Computed values

formula; symmetry; system; theory; result; observed
Tc33Ni9Pd22; P-6m2; -; r2SCAN; average volume per atom 14 Å^3/atom; -
Cr4Sr2KP4; #107; -; HSE06; computed electronic band gap 0.0 eV; -
sodium lanthanum titanate (NaLaTi2O6); #31; (100)-oriented surface; r2SCAN; surface energy 1.2 J m⁻²; -
BaLa2O4; Fd-3m; -; r2SCAN; average volume per atom 21 Å^3/atom; -
AlMg2Cs2SbTe3; #8; (010)-oriented surface; HSE06, as a correction to r2SCAN+rVV10; "ionization energy (HSE06) 2.53 eV; electron affinity χ of the lowest-energy surface calculated with HSE06 0.21 eV"; -
ordered Hg0.25Cd0.75S; #215; -; HSE06 with spin-orbit coupling; "Eg (HSE06+SOC) 1.65 eV; ΔSO (HSE06+SOC) 0.041 eV; HSE06 spin-splitting energy ΔE at the VBM 4 meV; conduction-band-edge spin splitting calculated with HSE06 0.000 meV; linear spin-splitting coefficient at the conduction band minimum (HSE06) 0.00 eV Å; Rashba contribution to the spin texture at the conduction band edge (HSE06) 0.00 %"; -
CuYSe2; #62; -; r2SCAN; "mass density 5.49 g/cm³; signed distance to the hull of all other phases (positive above) 13 meV atom⁻¹; E_coh per atom 4.69 eV per atom"; CuYSe2 (trigonal, P-3): density = 5.57 g/cm³ (X-ray)
Zr3Be2PbSi2Bi; #156; (0001)-oriented surface; r2SCAN; surface energy 0.3 J m⁻²; -
Tl3Cu2AlMo4O16; I-42d; -; r2SCAN+U; "mass density 5.67 g/cm³; signed distance to the hull of all other phases (positive above) 30 meV atom⁻¹"; -
YBCO-247 (Ba4Y2Cu7O14); -; -; r2SCAN; "maximum local moment m_max 0.50 μ_B; μ_0M_s 0.00 T; unsigned degree of spin polarisation at EF 47 %; FM stabilisation energy against the most favourable competing order -55 meV per magnetic atom"; -
Rb2CdO2; I4/mmm; -; the study of doping limits (r2SCAN, against HSE06's band edges); E_CBM − E_pin for n-type doping -0.29 eV; -
PtMo3N; #221; (310)-oriented surface; r2SCAN; electron work function 4.2 eV; -
Na2BaO2; P-3m1; -; r2SCAN; "shear modulus μ 36 GPa; Young's modulus (Y) 90 GPa"; -
LaBi14TcO8Se16; P4mm; -; HSE06; computed electronic band gap 1.0 eV; -
Ti3Mg2O2N3; #139; (001)-oriented surface, slab: large; RPBE; adsorption energy of atomic hydrogen at the GGA-RPBE level 0.50 eV; -
Th3TeO8; #8; (10-1)-oriented surface; r2SCAN+rVV10; surface energy 1.1 J m⁻²; -
Ba23HgSb8B8O24; #8; -; HSEsol; E_f -2.4 eV per atom; -
LiC6; #191; (0001)-oriented surface; r2SCAN; r²SCAN adsorption energy E_ads of molecularly adsorbed H2 -0.06 eV; -
Ag3AsS3; R3c; -; HSE06; computed electronic band gap 1.9 eV; band gap = 2.0 eV (approximate)
NaBeAsO4; I-4; -; r2SCAN; average volume per atom 12 Å^3/atom; -
Lu2Cu2O3HSeS; #166; -; r2SCAN+D4; "shear modulus μ 37 GPa; Young's modulus (Y) 96 GPa"; -
Ni4SrB; #62; -; r2SCAN; "mass density 7.07 g/cm³; signed distance to the hull of all other phases (positive above) 30 meV atom⁻¹; E_coh per atom 4.60 eV per atom; density of states at the Fermi level 0.41 per eV per atom"; -
Rh2Os3Ni3Ta4; #6; (102)-oriented surface, spin polarisation off; r2SCAN; surface energy 3.0 J m⁻²; -
Co2GeSi; P21; -; r2SCAN; E_f -0.2 eV per atom; -